{"formula": "chromia", "case": "(010)-oriented film, about 8 Å thick, with aluminum in place of the outermost chromium", "xc": "HSE06", "largest local magnetic moment (spin contribution) [Bohr magnetons]": 2.861}
{"formula": "VTl2AgCl6", "case": "(10-10)-oriented film, about 12 Å thick, orientation given in the ordered crystal's axes, with bromine in place of the outermost chlorine", "xc": "r²SCAN", "largest local magnetic moment (spin contribution) [Bohr magnetons]": 1.830}
{"formula": "trigonal CoSnMgF6", "sg": "P312, trigonal", "case": "(11-20)-oriented surface, t_film = 8.0 Å", "xc": "HSE06", "largest local magnetic moment (spin contribution) [Bohr magnetons]": 2.722}
{"formula": "monoclinic PtMnSe4", "sg": "C2/m, monoclinic", "xc": "LDA", "remark": "not the ground state", "largest local magnetic moment (spin contribution) [Bohr magnetons]": 2.871}
{"formula": "tetragonal NiFr2O2", "sg": "I4/mmm, tetragonal", "xc": "r²SCAN+rVV10", "largest local magnetic moment (spin contribution) [Bohr magnetons]": 1.308}
{"formula": "FeNiTi2O6", "sg": "R3", "xc": "N12-SX", "largest local magnetic moment (spin contribution) [Bohr magnetons]": 3.585}
{"formula": "vanadium diselenide", "case": "atomically thin sheet", "xc": "optPBE-vdW", "remark": "doubtful: the moment doesn't fit the electron count, so bands are partly filled on this k-mesh", "largest local magnetic moment (spin contribution) [Bohr magnetons]": 0.940}
{"formula": "Gd2SiO5", "sg": "P21/c", "xc": "PBEsol+SOC", "remark": "doubtful", "largest local magnetic moment (spin contribution) [Bohr magnetons]": 6.750, "magnitude of the largest atomic orbital magnetic moment [Bohr magnetons]": 0.016}
{"formula": "orthorhombic CoRb2O3", "sg": "Cmce, orthorhombic", "case": "(0 0 1)-oriented surface, t_film = 13.0 Å", "xc": "r²SCAN", "remark": "not the ground state", "largest local magnetic moment (spin contribution) [Bohr magnetons]": 2.895}
{"formula": "triclinic V2Se3", "sg": "P-1, triclinic", "case": "(0 1 0)-oriented surface, t_film = 13.2 Å", "xc": "HSE06", "remark": "not the ground state", "largest local magnetic moment (spin contribution) [Bohr magnetons]": 2.360}
{"formula": "monoclinic Gd2OS2", "sg": "P2_1/c, monoclinic", "xc": "r²SCAN", "largest local magnetic moment (spin contribution) [Bohr magnetons]": 6.926}
{"formula": "cubic potassium hexafluoromanganate(IV)", "xc": "PBEsol", "largest local magnetic moment (spin contribution) [Bohr magnetons]": 2.487}
{"formula": "tetragonal Bi2FeO6", "sg": "P4_2/mnm, tetragonal", "xc": "HSE06", "largest local magnetic moment (spin contribution) [Bohr magnetons]": 2.107}
{"formula": "alpha-TeVO4", "sg": "P21/c", "xc": "PBEsol", "largest local magnetic moment (spin contribution) [Bohr magnetons]": 0.781}
{"formula": "U2PdS4", "sg": "Fdd2", "xc": "HLE17", "remark": "doubtful: the moment doesn't fit the electron count, so bands are partly filled on this k-mesh", "largest local magnetic moment (spin contribution) [Bohr magnetons]": 2.489}
{"formula": "hexagonal VRbBr3", "sg": "P6_3/mmc, hexagonal", "xc": "r²SCAN", "largest local magnetic moment (spin contribution) [Bohr magnetons]": 2.659, "experiment": "ordered moment 1.5 μB (hexagonal, for V, extrapolated to 0 K)"}
{"formula": "orthorhombic CdGdCsSe3", "sg": "Cmcm, orthorhombic", "xc": "PBEsol", "largest local magnetic moment (spin contribution) [Bohr magnetons]": 6.921}
{"formula": "double perovskite NiMnBi2O6", "sg": "P2_1/c, monoclinic", "xc": "r²SCAN", "largest local magnetic moment (spin contribution) [Bohr magnetons]": 2.749}
{"formula": "orthorhombic Ni2AsPO8", "sg": "Imm2, orthorhombic", "xc": "TM", "largest local magnetic moment (spin contribution) [Bohr magnetons]": 0.935}
{"formula": "monoclinic VAgSrTe3", "sg": "P2_1/m, monoclinic", "case": "(0 1 0)-oriented surface, t_film = 8.4 Å", "xc": "PBEsol", "largest local magnetic moment (spin contribution) [Bohr magnetons]": 2.223}
{"formula": "Rh2O3(II)-type alumina", "case": "molybdenum substituting for aluminum, doped with 6.25% molybdenum", "xc": "PBEsol+SOC", "remark": "doubtful: differences from other cells or methods may come from unequal k-meshes, smearings or other settings", "largest local magnetic moment (spin contribution) [Bohr magnetons]": 2.391}
{"formula": "BaOsFeO6", "sg": "P312", "xc": "HSE06", "remark": "doubtful: the run may have ended in a false, metastable or unconverged electronic or spin state", "largest local magnetic moment (spin contribution) [Bohr magnetons]": 1.244}
{"formula": "tetragonal Sn4MnTe5", "sg": "I4, tetragonal", "case": "(1 1 0)-oriented surface, t_film = 20.7 Å", "xc": "EV93", "remark": "not the ground state", "largest local magnetic moment (spin contribution) [Bohr magnetons]": 4.293}
{"formula": "Fr2MoOCl5", "sg": "I4mm", "xc": "r²SCAN+rVV10", "largest local magnetic moment (spin contribution) [Bohr magnetons]": 0.479}